Calculated properties

(1 0 0)-oriented BaRhAgAs2 surface (I-4m2), thickness t = 6.7 Å; PET-MAD-S 1.6 (machine-learned potential); specific surface energy 0.68 J/m2